PBE predicts that Co$_{2}$PdPtNi$_{4}$ (space group P2/m, #10) (1 + 1 superlattice) has a N(E) within ~0.4 eV of E$_{F}$ of 1.289 states/eV per atom, a DOS spin polarization near E$_{F}$ of -68.42 % and a maximum spin magnetic moment on a single atom of 1.890 Bohr magnetons.